compound & space group & case & functional & remark & ionization energy [eV] \\
\hline
Mg2Zn3Se4Te & R3m & (11-20) surface, 4.1 Å film & r2SCAN meta-GGA & - & 6.07 \\
Li$_3$UO$_4$(100) slab & I4/mmm & 11.1 Å film & HSE06 hybrid DFT & doubtful: the result may owe much to the strain of another method's geometry & 3.26 \\
Zr2N2O & I4/mmm & (100) surface, 6.0 Å film & HLE16 & - & 5.58 \\
Cs$_3$Ag$_2$Cl$_3$Br$_2$(100) slab & I4/mmm & 7.7 Å film & BEEF-vdW & - & 5.32 \\
Ga3B2P3Sb2 & R3m & (11-20) surface, 5.6 Å film & DFT (PBEsol) & - & 4.88 \\
In$_3$Al$_2$P$_5$(100) slab & C2 & 4.5 Å film & MS0 & - & 5.70 \\
V$_3$PO$_7$ & - & (11$\bar{2}$0)-oriented film, about 8 Å thick (on the ordered crystal's own axes), with Ti for the outermost V & HSE06 hybrid DFT & - & 6.92 \\
ScCuOS(100) slab & P4/nmm & 14.4 Å film & r2SCAN meta-GGA & doubtful: the cells may differ in a second way, such as a distortion that only some of them made, so their differences needn't come from the stated change & 4.21 \\
FrCrSe$_2$(11$\bar{2}$0) slab & R3m & 7.7 Å film & HSE06 hybrid DFT & - & 2.99 \\
GaAlAsSb & Pmc21 & (010) surface, 7.2 Å film & WC & - & 4.54 \\
Sb2Te5 & - & sheet & DFT (PBEsol) & - & 5.08 \\
Sn$_2$S$_3$Se & C2/m & two-dimensional crystal, 2 layers & DFT-LDA & - & 6.30 \\
Hg$_5$S$_2$Se$_2$Te(100) slab & I$\bar{4}$m2 & 6.5 Å film & r2SCAN meta-GGA & - & 5.32 \\
Al$_2$Se$_3$ & P3m1 & two-dimensional crystal, 2 layers & r²SCAN+D3(BJ) & doubtful & 6.84 \\
CsLiTiF$_6$(11$\bar{2}$0) slab & P312 & 5.3 Å film & r2SCAN meta-GGA & - & 9.18 \\
In$_2$Al$_3$Sb$_5$(100) slab & I$\bar{4}$m2 & 8.9 Å film & AM05 & - & 4.55 \\